First-principles data

Hf4GaS8 (F-43m); PET-OMat-S (machine-learned potential); lowest zone-centre optic mode frequency (negative when imaginary): 64.69 cm-1